Simulation summary

orthorhombic GaS8Ti2V2 (Imm2, #44)
functional: r2SCAN
stiffness coefficient c11: 129 GPa
stiffness coefficient c12: 32.9 GPa
stiffness coefficient c13: 47.5 GPa
stiffness coefficient c22: 139 GPa
stiffness coefficient c23: 47.2 GPa
stiffness coefficient c33: 113 GPa

monoclinic FeMn2Pd8 (C2/m, #12)
functional: r2SCAN
stiffness coefficient c11: 263 GPa
stiffness coefficient c12: 140 GPa
stiffness coefficient c13: 96.8 GPa
stiffness coefficient c22: 207 GPa
stiffness coefficient c23: 141 GPa
stiffness coefficient c33: 264 GPa

monoclinic F6PbTe (P2_1/c, #14)
functional: r2SCAN
stiffness coefficient c11: 50.2 GPa
stiffness coefficient c12: 15.5 GPa
stiffness coefficient c13: 16.8 GPa
stiffness coefficient c22: 41.9 GPa
stiffness coefficient c23: 14.9 GPa
stiffness coefficient c33: 44.9 GPa

monoclinic CoCrO8P2 (P2_1/m, #11)
functional: r2SCAN+U
stiffness coefficient c46: 3.6 GPa

rhombohedral AsKNiO4 (R-3, #148)
functional: r2SCAN+U
stiffness coefficient c15: 1.0 GPa

triclinic MnO12Sb4 (P1, #1)
functional: r2SCAN+U
stiffness coefficient c24: -16.9 GPa
stiffness coefficient c25: 1.4 GPa
stiffness coefficient c26: 13.4 GPa
stiffness coefficient c34: -21.7 GPa
stiffness coefficient c35: -1.0 GPa
stiffness coefficient c36: -11.8 GPa

monoclinic Cu2Sc3Si4 (C2/m, #12)
functional: r2SCAN
stiffness coefficient c46: -7.0 GPa

monoclinic Au3In2Sn2 (C2/m, #12)
functional: r2SCAN
stiffness coefficient c44: 13.6 GPa
stiffness coefficient c55: 21.5 GPa
stiffness coefficient c66: 27.7 GPa
stiffness coefficient c15: -6.7 GPa
stiffness coefficient c25: -2.4 GPa
stiffness coefficient c35: 3.6 GPa

monoclinic Al7Au4La3 (C2/m, #12)
functional: r2SCAN
stiffness coefficient c46: -7.1 GPa

orthorhombic GaMg5Pt6 (Immm, #71)
functional: r2SCAN
stiffness coefficient c44: 84.7 GPa
stiffness coefficient c55: 101 GPa
stiffness coefficient c66: 84.7 GPa

monoclinic LiO12P3V2
functional: r2SCAN+U
stiffness coefficient c11: 120 GPa
stiffness coefficient c12: 51.1 GPa
stiffness coefficient c13: 27.8 GPa
stiffness coefficient c22: 190 GPa
stiffness coefficient c23: 47.9 GPa
stiffness coefficient c33: 144 GPa

orthorhombic FeNbTa (Ima2, #46)
functional: r2SCAN
stiffness coefficient c44: 57.0 GPa
stiffness coefficient c55: 53.6 GPa
stiffness coefficient c66: 53.1 GPa

monoclinic S2Se2Sn3 (C2/m, #12)
functional: r2SCAN+rVV10
stiffness coefficient c44: 10.7 GPa
stiffness coefficient c55: 12.0 GPa
stiffness coefficient c66: 32.7 GPa
stiffness coefficient c15: 4.3 GPa
stiffness coefficient c25: 5.3 GPa
stiffness coefficient c35: 7.2 GPa

triclinic C19H24Cl2N2O9 (P1, #1)
functional: r2SCAN+rVV10
stiffness coefficient c11: 16.5 GPa
stiffness coefficient c12: 12.7 GPa
stiffness coefficient c13: 9.5 GPa
stiffness coefficient c22: 21.3 GPa
stiffness coefficient c23: 12.2 GPa
stiffness coefficient c33: 24.6 GPa

Mg3Fe4V6O24 (P-1)
functional: r2SCAN+U
stiffness coefficient c45: 1.0 GPa
stiffness coefficient c46: -5.2 GPa
stiffness coefficient c56: 3.8 GPa

monoclinic Mg2MnN4Ti (P2/m, #10)
functional: r2SCAN
stiffness coefficient c46: -9.4 GPa